Calculated properties

r2SCAN run on K2CdZnAs2 [P-6m2] finished: V/N = 28 Å³/atom